DFT results

| Compound | Space group | Case | experimental value | Functional | Remark | Result |
|---|---|---|---|---|---|---|
| WMo₂ReSe₈ | Pmm2, orthorhombic | -2% biaxial strain in the (010) plane | - | GFN1-xTB (tight binding) | doubtful: it relaxed to a cell whose proportions differ from the given one's by over 8% | volume 18.7 Å³/atom |
| Pd₃Ga₂Sb₂ | C2/m, monoclinic | - | - | PET-OMat-S (machine-learned potential) | - | volume 20.3 Å³/atom |
| MoTiTe4 | P4/mmm | +1.5% biaxial strain in the (001) plane, other dimensions held | - | DFT-HSE06 | - | highest spin moment of any atom 1.947 Bohr magnetons |
| Bi3Sb | Pm | - | - | MACE-MPA-0 (machine-learned potential) | - | formation energy per atom 0.00 eV per atom |
| HfZr₂O₆ | Immm, orthorhombic | - | - | DFT (LDA) | - | theoretical minimum vertical band gap 3.411 eV |
| In₂NP | P3m1, trigonal | - | - | DFT-PBEsol | - | formation energy per atom 0.06 eV per atom |
| AgCuS | P4/nmm | at 4 GPa | - | DFT-PBEsol | doubtful | longest Ag–neighbour distance in the first coordination sphere 2.786 Å |
| α′-Ag₃In | Pm3̄m, cubic | +3% uniaxial strain along [001], other dimensions held | - | DFT-PBE | - | Fermi velocity averaged over the Fermi surface 11.60 10⁵ m/s; σ_uniaxial (tensile > 0) 1.789 GPa |
| Ru₃NiRh₂Al₆ | Cmmm, orthorhombic | - | - | TPSS | doubtful: it includes the strain energy of another functional's geometry | formation energy per atom -0.83 eV per atom |
| ordered BaZr₀.₅Ti₀.₅O₃ | P4mm, tetragonal | -1% biaxial strain in the (001) plane | - | DFT-PBE | - | volume 14.2 Å³/atom |
| SnO | - | sheet | - | MS2 | - | valence band maximum below the vacuum level 5.76 eV |
| rock-salt MgSe | Fm-3m | - | - | PBEsol+SOC | - | directionally averaged hole effective mass (harmonic mean) 0.330 m0 |
| Sc₂O₂Se | I4/mmm, tetragonal | - | - | WC | - | conduction-band effective mass 3.26 m0 |
| IrWO₅ | Amm2, orthorhombic | - | - | DFT-PBE | - | volume 13.4 Å³/atom |
| Mn3Ge | Pm-3m | on the lattice of Ni3Ge | - | PET-OMat-S (machine-learned potential) | - | lowest zone-centre optic mode frequency (negative when imaginary) 197.0 cm⁻¹ |
| cubic Laves phase LaIr₂ | - | -1.2% uniaxial strain along [110] | - | DFT-PBE | - | density of electronic states g(E) within roughly 0.2 eV on either side of the Fermi level 0.555 states/eV per atom; strain energy 1.767 meV/atom; σ_uniaxial (tensile > 0) -2.274 GPa |
| cubic perovskite CaTiO₃ | - | +1% biaxial strain in the (001) plane | unstrained CaTiO3 (Pnma): band gap 3.4 eV (ceramic, approximate) | GW (G0W0@PBE) | - | theoretical electronic band gap 3.24 eV |
| NbWCr₂N₂ | P4/nmm, tetragonal | - | - | DFT-PBEsol | - | density of electronic states g(E) within roughly 0.4 eV on either side of the Fermi level 0.429 states/eV per atom |
| BaAl₂TiO₆ | P4/mmm, tetragonal | on the lattice of SrAl2TiO6 | - | SCAN | - | conduction-band effective mass 0.98 m0 |
| tetragonal perovskite BaTiO₃ | - | - | smallest direct gap 3.05 eV (298 K, optical absorption) | DFT-HSE06 | - | theoretical minimum vertical band gap 3.602 eV |
| PbCaHf2O6 | P4/mmm | - | - | DFT-PBEsol | - | lowest zone-centre optic mode frequency (negative when imaginary) -198.9 cm⁻¹ |
| Zr3HfO8 | I-42m | - | - | MACE-MPA-0+D3(BJ) (machine-learned potential) | - | volume 11.4 Å³/atom |
| ordered ZnS₀.₆₂₅Se₀.₃₇₅ | P3m1, trigonal | - | - | SCAN | doubtful: it includes the strain energy of another functional's geometry | formation energy per atom -0.89 eV per atom |
| CsCrP2Se7 | C2 | - | - | DFT-r2SCAN | - | highest spin moment of any atom 2.819 Bohr magnetons |
| FePd | P63/mmc | -2% biaxial strain in the (0001) plane | - | MEAM (force field) | - | volume 13.4 Å³/atom |
| GaAlSb2 | P-4m2 | - | - | MACE-MPA-0+D3(BJ) (machine-learned potential) | - | formation energy per atom -0.10 eV per atom |
| LuTaO4 | P-4m2 | at 4.5 GPa | - | DFT-PBEsol | doubtful | conduction-band effective mass 0.64 m0 |
| In₃ScO₆ | R3, rhombohedral | - | - | DFT-PBE | - | cell length a 5.523 Å; lattice parameter c 14.71 Å; ρ_calc 6.221 g cm⁻³; nearest-neighbor distance averaged over all atoms 2.127 Å; minimum first-shell coordination distance d_min of Sc 2.089 Å; longest Sc–neighbour distance in the first coordination sphere 2.216 Å |
| Pt₃Ag₅ | Pm, monoclinic | - | - | SevenNet-0 (machine-learned potential) | - | lowest zone-centre optic mode frequency (negative when imaginary) 43.43 cm⁻¹ |
| GaP | R3̄m, rhombohedral | - | - | DFT-PBEsol | doubtful: it includes the strain energy of another functional's geometry | energy relative to zinc blende 128.3 meV/atom |
| CeTe₃ | - | two-dimensional crystal, +2% biaxial strain in its plane | - | WC | - | highest spin moment of any atom 0.651 Bohr magnetons |
| LiCa2In | Fm-3m | - | - | DFT-r2SCAN | - | volume 28.7 Å³/atom |